At the a collision-limit estimate on CCSD(T)//PBE0-D3(BJ) level, the gas-phase reaction SiMe(OH)3 → Si(OH)3 + Me (remark: not checked against measurements) shows a common logarithm of an upper bound on the high-pressure-limit rate constant in s⁻¹ at 200 °C of -26.5, a common logarithm of an upper bound on the high-pressure-limit rate constant in s⁻¹ at 300 °C of -18.8 and a common logarithm of an upper bound on the high-pressure-limit rate constant in s⁻¹ at 400 °C of -13.3.
According to a collision-limit estimate on r²SCAN-D4//PBE0-D3(BJ), the gas-phase reaction Co(C2H4)(CO)2(NO) → Co(CO)2(NO) + C2H4 (remark: not checked against measurements; the functionals disagree widely; the program warned about an electronic state) has a common logarithm of an upper bound on the high-pressure-limit rate constant in s⁻¹ at 200 °C of 3.5, a common logarithm of an upper bound on the high-pressure-limit rate constant in s⁻¹ at 300 °C of 6.1 and a common logarithm of an upper bound on the high-pressure-limit rate constant in s⁻¹ at 400 °C of 7.9.